DFT results

Cobalt replacing zinc (site 1 of 2) in Zn₃V₂O₈ (zinc vanadium oxide) (space group Cmce) (1 out of 6) was studied in HSE06 hybrid DFT, where its substitution energy E_sub equals -0.26 eV.

TiInAgCu₂Se₄ (space group P-42m) was studied in HSE06 hybrid DFT, where its direction-averaged hole mass mh (harmonic mean) equals 1.031 mₑ.

Within r2SCAN meta-GGA, CaZn4Al2 (space group I4/mmm) is found to have an electronic density of states near the Fermi level (within about 0.2 eV) of 0.386 states/eV per atom.

Within HSE06 hybrid DFT, the (110) surface of Hf5In3 (space group P4/mmm) (8.7 Å film) is found to have an electronic density of states near the Fermi level (within about 0.2 eV) of 0.837 states/eV per atom.

Within DFT (PBEsol), a neutral scandium vacancy in Mg₂ScTaO₆ (magnesium scandium tantalum oxide) (space group R3) (40-atom supercell) is found to have a net spin magnetic moment per cell of 3 μ_B and a maximum atom-resolved spin moment of 0.580 μ_B.

the Ta-Rh compound TaRh₄ (space group I4/mmm) was studied in r²SCAN+rVV10, where its volume equals 14.4 Å³ per atom.

Within r²SCAN-L, a neutral Mo-on-S antisite (site 3 of 6) in TaMoS3Se (space group P3m1) (36-atom cell, from the pure elements) (remark: doubtful: it includes the strain energy of another functional's geometry) is found to have a formation enthalpy of 3.96 eV.

Aluminum replacing germanium (site 3 of 5) in SnGe₅S₃Te₃ (space group P1) (1 out of 10) was studied in DFT (PBEsol), where its substitution energy E_sub equals -0.42 eV.

Within TM, B2 CuBe is found to have a heat of formation of -0.10 eV per atom.

A (101) slab of KRh₂P₂ (potassium rhodium phosphide) (space group I4/mmm) (3.7 Å thick) was studied in DFT (PBEsol), where its E_surf equals 1.15 J m-2.

the Hf-Zn-In compound Hf₂Zn₃In (space group Fmmm) was studied in N12, where its electronic density of states near the Fermi level (within about 0.4 eV) equals 0.505 states/eV per atom.

The (010) surface of Cr2O3 (space group Immm) (5.8 Å film) was studied in r2SCAN meta-GGA (remark: not the ground state), where its maximum atom-resolved spin moment equals 2.879 μ_B.

A neutral zinc vacancy (site 4 of 5) in Zn₅Hg₃SSe₇ (space group Pm) (relative to the pure elements, supercell of 32 atoms) was studied in PET-MAD-S 1.6 (machine-learned potential), where its formation enthalpy equals 3.13 eV.

Within GAM, HgAl2Se2Te2 (space group C2) is found to have a computed Eg of 1.24 eV.

the Ag-In compound Ag₂In (space group Pnma) was studied in HSE06 hybrid DFT, where its electronic density of states near the Fermi level (within about 0.4 eV) equals 0.246 states/eV per atom.

Within DFT (PBEsol), a (110) slab of Ti-Pd compound Ti₅Pd₃ (space group P4/mmm) (8.2 Å thick) is found to have a WF of 4.09 eV.

Within r2SCAN meta-GGA, a (100) slab of Au-In-Sn compound Au₃In₄Sn₂ (space group I-4m2) (4.6 Å thick) is found to have an avg. NN distance rNN of 2.814 Å, a z_max − z_min of the slab's atomic positions of 3.515 Å and a smallest interatomic separation of 2.782 Å.

Within TASK, a neutral aluminum vacancy in InGaAl₂N₄ (indium gallium aluminum nitride) (space group I-42m) (32-atom supercell) is found to have a net spin magnetic moment per cell of 1 μ_B and a maximum atom-resolved spin moment of 0.213 μ_B.

Within DFT-LDA, a (110) slab of Ti₂NbSb (titanium niobium antimonide) (space group P4/mmm) (12.2 Å thick) (remark: doubtful: it includes the strain energy of another functional's geometry) is found to have an E_surf of 1.64 J m-2.

Au₄Ba₂SiGeS₄Se₄ (space group P2) was studied in MACE-MPA-0 (machine-learned potential), where its Voigt–Reuss–Hill shear modulus equals 5.10 GPa, its polycrystalline Young's modulus (Hill) equals 13.82 GPa, its highest Γ-point phonon frequency of the simulation cell equals 465.3 1/cm, its formation energy referenced to the P21212 phases of BaAu₂GeS₂Se₂ and BaAu₂SiS₂Se₂ equals -0.332 meV/atom, its Poisson's ratio from the Hill-averaged bulk and shear moduli equals 0.356 and its isotropic aggregate VP equals 1.946 km/s.

Barium replacing magnesium in MgC₂ (magnesium carbide) (space group P4₂/mnm) (1 out of 8) was studied in RS-DDH, where its computed widest band gap in the vicinity of the Fermi level equals 3.983 eV and its computed highest occupied to lowest unoccupied eigenvalue gap equals 3.983 eV.

Within r2SCAN meta-GGA, NiRb₂Br₄Cl₂ (101) (space group I4/mmm) (5.8 Å thick) is found to have an EA of 5.66 eV.

KCsCl₂F₂ (space group I4mm) was studied in HSE06 hybrid DFT, where its a-axis lattice constant equals 4.049 Å and its unit-cell parameter c equals 19.64 Å.

Sn₃GeSi₂ (space group I-4m2) was studied in DFT (PBEsol), where its a-axis lattice constant equals 4.275 Å and its unit-cell parameter c equals 18.04 Å.